Calculated properties

- Al4As3Sb in I-42m, #121, substitutional selenium on the antimony site (Se_Sb), 1/4 substitution: r2SCAN-L substitution energy -0.04 eV